Calculated properties

| formula | symmetry | case | method | result |
|---|---|---|---|---|
| ordered Ga$_{0.875}$Al$_{0.125}$As | F$\bar{4}$3m | $\mathrm{Pt_{Al}}$, an ordered alloy | DFT (r2SCAN) | Bader charge of the Pt atom (defect charge 0) -0.38 e; Bader charge of the Pt atom (defect charge -1) -0.40 e; Bader charge of the Pt atom (defect charge -2) -0.49 e |
| Si$_2$CN$_4$ | Aea2 | $\mathrm{Pt_{Si}}$ | DFT (r2SCAN) | Bader charge of the Pt atom (defect charge -4) -0.33 e |